Calculated properties

At the r²SCAN+rVV10 level, the reaction O-H* + HfCpCl3 → O-HfCl3* + CpH (HfCpCl3 = trichloro(cyclopentadienyl)hafnium) at a full inhibitor layer of acetic acid (bound by AcOH + OH* → C2H3O2* + H2O; 3.4 per nm²), less one molecule per cell, on a-SiO2 with a surface OH coverage of 4.1 per nm² (in-plane cell area 1.45 nm²) (remark: one patch of a glass that a learned potential made; the slab has a lower form) shows a Bader partial charge on the reacting O atom in the transition-state structure of -1.49 e, a Bader partial charge on the reacting H atom in the transition-state structure of 0.46 e, a Bader partial charge on the reacting Hf atom in the transition-state structure of 2.55 e and a Bader partial charge on the reacting C atom in the transition-state structure of -0.20 e.